1. Cs2RbVOF5 in I4mm: r²SCAN+U oxygen electric field gradient (V_zz) -2.47 ×10²¹ V/m², electric field gradient asymmetry η at the oxygen nucleus 0.00, O NQCC (absolute value) 1.53 MHz, highest zero-field quadrupole resonance frequency of the O nuclei 0.458 MHz